Simulation summary

optB88-vdW//rev-vdW-DF2 gives the dissociation of adsorbed Rh(CH2CHCH2)(CO)2 into adsorbed Rh(CH2CHCH)(CO)2 and H on CH2CHCH2-precovered Rh(211) (1.9 CH2CHCH2 per nm²) (lateral cell area: 1.07 nm²) (remark: the same calculation in rev-vdW-DF2 missed its lab check on clean surfaces' barriers) a transition-state energy referenced to the vapour-phase reactant of -3.12 eV and a TS energy shift, covered minus clean surface, gas-referenced of 0.64 eV. r2SCAN+rVV10//rev-vdW-DF2 predicts that the reaction Ru(tmm)(CO)3* → Ru(tmm)(CO)2* + CO* on Ru(10-15) precovered with 8.9 CO per nm² (1.69 nm² cell, tmm: trimethylenemethane) (remark: the same calculation in rev-vdW-DF2 missed its lab check on clean surfaces' barriers) has a transition-state energy referenced to the vapour-phase reactant of -3.53 eV.